DFT results

When MgSeSnTe (P3m1) (lattice fixed to that of PbMgSeTe) is calculated with r2SCAN, the mean electron mass is 0.38 m_e.

We ran PBE on Ge₃O₈Ti (Immm) (remark: doubtful) and found that its mean electron mass is 1.19 m_e.

When Al₂SeTe (R3m) is calculated with PBE+D3(BJ), the mean electron mass is 0.36 m_e.

We ran r2SCAN on demicheleite-(Cl) (bismuth sulfide chloride) ((001) in-plane biaxial strain of -1%) and found that its mean electron mass is 0.61 m_e.